Simulation summary

[MACE-MPA-0 (machine-learned potential)] Au₄Ga₃La₂Zn in C222, no. 21, Zr atom occupying a La lattice site, substitution level 1/6: energy of substitution = 2.07 eV
[AM05] Cr3Si-type Nb₃Pt, Ni atom occupying a Pt lattice site, Ni doping level: 12.5% (remark: doubtful: the average over energy may be far from the value at the Fermi level itself, and can even change the other way): D(E) averaged from about 0.4 eV below to about 0.4 eV above EF = 1.110 states/eV per atom